Calculated properties

MS-PBEl run on orthorhombic Hf3Ti2In (Cmmm) finished: N(E) within ~0.2 eV of EF = 1.239 states/eV per atom
HSE run on monoclinic V4Cr3Fe (C2) finished: mean atomic volume = 11.8 Å3/atom